First-principles data

- Y$_4$PNS$_2$ (#10): r²SCAN reflectance (450 nm) 19 %, reflectance (550 nm) 10 %, reflectance (633 nm) 30 %, reflectance (650 nm) 34 %
- La$_2$YIr$_4$Ge$_3$ (#115): r²SCAN reflectance (450 nm) 45 %, reflectance (550 nm) 47 %, reflectance (633 nm) 42 %, reflectance (650 nm) 42 %
- MgCu$_2$Ag (#59): r²SCAN reflectance (450 nm) 65 %, reflectance (550 nm) 83 %, reflectance (633 nm) 89 %, reflectance (650 nm) 90 %
- Ni2AgZn9 (P4/mmm): r²SCAN reflectance (450 nm) 63 %, reflectance (550 nm) 58 %, reflectance (633 nm) 64 %, reflectance (650 nm) 64 %
- Sr$_3$Mg$_3$Al$_8$ (#71): r²SCAN reflectance (450 nm) 66 %, reflectance (550 nm) 62 %, reflectance (633 nm) 61 %, reflectance (650 nm) 60 %
- In6SnBi4 (P-6m2): r2SCAN+rVV10 reflectance (450 nm) 78 %, reflectance (550 nm) 76 %, reflectance (633 nm) 75 %, reflectance (650 nm) 76 %
- lithium monosilicide (#88): r²SCAN reflectance (450 nm) 52 %, reflectance (550 nm) 53 %, reflectance (633 nm) 51 %, reflectance (650 nm) 51 %
- LaCrMnC$_2$ (#119): r²SCAN reflectance (450 nm) 41 %, reflectance (550 nm) 49 %, reflectance (633 nm) 51 %, reflectance (650 nm) 52 %
- Y$_4$CoAg (#216): r²SCAN reflectance (450 nm) 62 %, reflectance (550 nm) 55 %, reflectance (633 nm) 57 %, reflectance (650 nm) 57 %
- Ga$_2$BiAs (#122): r2SCAN+rVV10 reflectance (450 nm) 40 %, reflectance (550 nm) 43 %, reflectance (633 nm) 46 %, reflectance (650 nm) 47 %
- La$_2$Rh$_4$Sb$_3$ (#64): r²SCAN reflectance (450 nm) 44 %, reflectance (550 nm) 47 %, reflectance (633 nm) 50 %, reflectance (650 nm) 50 %
- Nb$_2$AlB$_6$ (#191): r²SCAN reflectance (450 nm) 54 %, reflectance (550 nm) 53 %, reflectance (633 nm) 56 %, reflectance (650 nm) 56 %
- La$_2$Zn$_3$Ge$_4$ (#64): r²SCAN reflectance (450 nm) 59 %, reflectance (550 nm) 57 %, reflectance (633 nm) 59 %, reflectance (650 nm) 60 %
- Zr$_3$CoZn (#12): r²SCAN reflectance (450 nm) 52 %, reflectance (550 nm) 60 %, reflectance (633 nm) 63 %, reflectance (650 nm) 63 %
- VCo$_2$Ni (#123): r²SCAN reflectance (450 nm) 68 %, reflectance (550 nm) 67 %, reflectance (633 nm) 69 %, reflectance (650 nm) 69 %
- MgAgAl4 (C2/m): r²SCAN reflectance (450 nm) 83 %, reflectance (550 nm) 78 %, reflectance (633 nm) 77 %, reflectance (650 nm) 77 %
- YPd$_6$As$_4$ (#187): r²SCAN reflectance (450 nm) 42 %, reflectance (550 nm) 43 %, reflectance (633 nm) 50 %, reflectance (650 nm) 52 %
- NiAuIn4 (P4/mmm): r²SCAN reflectance (450 nm) 73 %, reflectance (550 nm) 59 %, reflectance (633 nm) 53 %, reflectance (650 nm) 53 %
- CuAgZn$_2$ (#119): r²SCAN reflectance (450 nm) 61 %, reflectance (550 nm) 72 %, reflectance (633 nm) 74 %, reflectance (650 nm) 75 %
- Y$_3$Hf$_3$CoTe$_2$ (#189): r²SCAN reflectance (450 nm) 39 %, reflectance (550 nm) 45 %, reflectance (633 nm) 44 %, reflectance (650 nm) 42 %
- CaY6S8 (Fm-3m): r²SCAN reflectance (450 nm) 5 %, reflectance (550 nm) 10 %, reflectance (633 nm) 52 %, reflectance (650 nm) 59 %
- MgAu$_2$Al (#123): r²SCAN reflectance (450 nm) 84 %, reflectance (550 nm) 83 %, reflectance (633 nm) 80 %, reflectance (650 nm) 80 %
- Sr3ZnO (Pm-3m): r2SCAN+rVV10 reflectance (450 nm) 33 %, reflectance (550 nm) 34 %, reflectance (633 nm) 33 %, reflectance (650 nm) 33 %
- Sc$_5$Ru$_4$Pd (#123): r²SCAN reflectance (450 nm) 38 %, reflectance (550 nm) 42 %, reflectance (633 nm) 43 %, reflectance (650 nm) 44 %
- Fe$_2$Si$_3$ (#164): r²SCAN reflectance (450 nm) 36 %, reflectance (550 nm) 36 %, reflectance (633 nm) 42 %, reflectance (650 nm) 43 %
- Hf$_8$C$_3$P$_2$N$_3$ (#164): r²SCAN reflectance (450 nm) 40 %, reflectance (550 nm) 59 %, reflectance (633 nm) 63 %, reflectance (650 nm) 62 %
- MgZrPt2Bi2 (I-42d): r²SCAN reflectance (450 nm) 47 %, reflectance (550 nm) 48 %, reflectance (633 nm) 49 %, reflectance (650 nm) 48 %
- Mg$_2$Ag$_7$InSb$_2$ (#65): r²SCAN reflectance (450 nm) 56 %, reflectance (550 nm) 57 %, reflectance (633 nm) 61 %, reflectance (650 nm) 61 %
- Hf$_2$NiSn (#11): r²SCAN reflectance (450 nm) 40 %, reflectance (550 nm) 40 %, reflectance (633 nm) 47 %, reflectance (650 nm) 48 %
- ordered LaCu$_2$Sn$_{1.5}$Ge$_{0.5}$ (#115): r²SCAN reflectance (450 nm) 49 %, reflectance (550 nm) 52 %, reflectance (633 nm) 52 %, reflectance (650 nm) 53 %
- MgZr$_4$InN$_2$ (#187): r²SCAN reflectance (450 nm) 49 %, reflectance (550 nm) 51 %, reflectance (633 nm) 50 %, reflectance (650 nm) 50 %
- LaYAuSi$_3$ (#69): r²SCAN reflectance (450 nm) 45 %, reflectance (550 nm) 48 %, reflectance (633 nm) 53 %, reflectance (650 nm) 53 %